DFT results

Compound	Space group	Theory	Result
rubidium hexabromostannate	I4/m	r2SCAN+rVV10	mean Bader basin volume (Rb) 29.1 Å³; mean Bader basin volume (Sn) 14.3 Å³; mean Bader basin volume (Br) 37.4 Å³
PtPd2BaAs2	I4/mmm	r²SCAN	interband ε2 (0.5 eV) 22; interband ε2 (0.75 eV) 20; interband ε2 (1 eV) 10; interband ε2 (1.25 eV) 5.5; interband ε2 (1.5 eV) 5.0; interband ε2 (2 eV) 6.2